First-principles data

compound, symmetry, system, functional, remark, result
tetragonal Al2Co3Nb, P4/mmm, "Cd(Al), 1 of 8 replaced", HSE, -, electronic DOS in a window of about ±0.4 eV centered on the Fermi energy 0.413 states/eV per atom
trigonal Mo4W2C5Si, P3m1, "neutral Si(Mo) (site 2 of 4), 48 atoms/cell", HSE, -, electronic DOS in a window of about ±0.4 eV centered on the Fermi energy 0.252 states/eV per atom
triclinic Sn8Ge7Si, P1, "Al(Ge) (site 6 of 7), 1 of 14 replaced", r2SCAN+SOC, -, electronic DOS in a window of about ±0.4 eV centered on the Fermi energy 0.132 states/eV per atom
orthorhombic CuMgPI, Pmm2, "neutral P(Cu), 32 atoms/cell", LAK, -, electronic DOS in a window of about ±0.4 eV centered on the Fermi energy 0.382 states/eV per atom
orthorhombic Ga5AuTi6, Immm, "Ta(Ti) (next to 2 Au, 6 Ga and 4 Ti), 1 of 18 replaced", HSE, -, electronic DOS in a window of about ±0.4 eV centered on the Fermi energy 0.546 states/eV per atom
tetragonal Zn3Zr4Hf, P4/mmm, -, optB88-vdW, -, electronic DOS in a window of about ±0.4 eV centered on the Fermi energy 0.840 states/eV per atom
L12 FeNi3, Pm-3m, "Mn(Ni), 1 of 24 replaced", r²SCAN, -, electronic DOS in a window of about ±0.4 eV centered on the Fermi energy 0.621 states/eV per atom; spin polarisation of the electronic states near the Fermi level -57.14 %; net μ_spin per cell 45.17 μB; maximum site-projected spin moment 3.581 μB
orthorhombic ZnLaGe, Cmcm, -, HSE, -, electronic DOS in a window of about ±0.4 eV centered on the Fermi energy 0.503 states/eV per atom
La2RuPt3As4, P-4m2, "neutral La vacancy, 30-atom cell", rev-vdW-DF2, -, electronic DOS in a window of about ±0.4 eV centered on the Fermi energy 0.581 states/eV per atom
cubic cadmium oxide, Fm-3m, "Na(Cd), with 12.5% sodium", v2-sregTM, -, electronic DOS in a window of about ±0.4 eV centered on the Fermi energy 0.557 states/eV per atom
monoclinic In5CuPd6, C2/m, -, r2SCAN+D3(BJ), -, electronic DOS in a window of about ±0.4 eV centered on the Fermi energy 0.357 states/eV per atom
hexagonal Ga2CoTi6, P-62m, "neutral V(Ti) (13-fold site), 27 atoms/cell", r2SCAN+rVV10, -, electronic DOS in a window of about ±0.4 eV centered on the Fermi energy 1.003 states/eV per atom
infinite-layer CuCaO2, -, "N(O), 1 of 16 replaced", r²SCAN, -, electronic DOS in a window of about ±0.4 eV centered on the Fermi energy 0.303 states/eV per atom
tetragonal CuPt6W, P4/mmm, "Ag(Cu), 1 of 4 replaced", GGA-PBEsol, -, electronic DOS in a window of about ±0.4 eV centered on the Fermi energy 0.716 states/eV per atom
monoclinic Sb4Se3, C2/m, -, r2SCAN+D3(BJ), -, electronic DOS in a window of about ±0.4 eV centered on the Fermi energy 0.113 states/eV per atom
monoclinic Ni3ZrGe2Si2, Pm, "neutral Ni(Zr), 32 atoms/cell", GGA-PBEsol, -, electronic DOS in a window of about ±0.4 eV centered on the Fermi energy 0.499 states/eV per atom
D019 SnTi3, P63/mmc, -, vdW-DF2, -, electronic DOS in a window of about ±0.4 eV centered on the Fermi energy 1.408 states/eV per atom
Nb5Si3, Fmmm, "Mg substituting for Si (9-fold site), 1 in 12", HSE12s, -, electronic DOS in a window of about ±0.4 eV centered on the Fermi energy 0.280 states/eV per atom
C11b Cr2Al, I4/mmm, "Nb substituting for Al, 1 in 9", r²SCAN, -, electronic DOS in a window of about ±0.4 eV centered on the Fermi energy 0.700 states/eV per atom
rhombohedral CoZrSiGe, R3m, "As(Si), with 25% arsenic", r2SCAN+SOC, -, electronic DOS in a window of about ±0.4 eV centered on the Fermi energy 0.492 states/eV per atom
BaLaMn2S5, P4/mmm, -, r²SCAN, not the ground state, electronic DOS in a window of about ±0.4 eV centered on the Fermi energy 0.153 states/eV per atom; spin polarisation of the electronic states near the Fermi level 97.60 %; maximum site-projected spin moment 4.073 μB
monoclinic Mo2Sb3, C2/m, -, optB88-vdW, "doubtful: the average over energy may be far from the value at the Fermi level itself, and can even change the other way", electronic DOS in a window of about ±0.4 eV centered on the Fermi energy 0.494 states/eV per atom
fluorite-type purple plague, -, -, rMS-RPBEl, -, electronic DOS in a window of about ±0.4 eV centered on the Fermi energy 0.296 states/eV per atom
monoclinic Ga9Ir2Y3, C2/m, "neutral V(Ir), 28 atoms/cell", r²SCAN, -, electronic DOS in a window of about ±0.4 eV centered on the Fermi energy 0.252 states/eV per atom